First-principles data

W4Ti2CN5 (space group P3m1, No. 156)
functional: HSE06
V/N: 9.9 Å3/atom

Cs4Sr4AsPBi2 (space group I4mm, No. 107)
functional: GW (G₀W₀@HSE06)
computed Eg: 1.61 eV